Simulation summary

Q: What does DFT (LDA) give for the point defect Au_Mg (site 1 of 2) in Li3Mg3Ag2 [#38] (16.7% Au-doped)?
A: The density of electronic states g(E) within roughly 0.4 eV on either side of the Fermi level is 0.364 states/eV per atom.

Q: What does DFT (LDA) give for a sheet of InGaSe2 [P-3m1] (3 layers) (remark: doubtful)?
A: The ionisation energy is 5.78 eV.

Q: What does PET-OMAD-S (machine-learned potential) give for the (11-20) face of ordered Sn0.25Si0.25Ge0.5 [#156] (d_slab = 6.2 Å, hydrogen termination)?
A: The surface energy γ relative to the bulk crystal and gas-phase H2 is 0.247 J m-2.

Q: What does DFT-PBEsol give for the (11-20) surface of NaMoO2 [R-3m] (7.1 Å film)?
A: The surface energy γ is 1.29 J m-2.

Q: What does DFT-HSE06 give for the (100) face of ordered Hf0.5Ti0.5O2 [#113] (film thickness 9.5 Å)?
A: The ionisation energy is 8.62 eV.

Q: What does DFT-r2SCAN give for the (100) surface of HfZrSi2 [Pmn21] (3.8 Å film)?
A: The theoretical energy gap is 0.00 eV.

Q: What does DFT-PBEsol give for the (0001) face of phenacite-type Ge3N4 (film thickness 4.7 Å)?
A: The ionisation energy is 6.06 eV.

Task: estimate the DFT-PBE result for a (110) surface slab of Li (thickness ≈ 10 Å, Na substituted for the outermost Li).
Answer: work function φ 3.12 eV